| Compound | Symmetry | Theory | Longitudinal sound velocity v_l (polycrystalline) [km s⁻¹] | Shear sound speed (polycrystalline) [km s⁻¹] | Debye temperature from elastic constants [K] |
|---|---|---|---|---|---|
| Mn2FeSi (manganese iron silicide) | P4/mmm, No. 123 | GGA-PBEsol | 7.483 | 4.066 | 614.3 |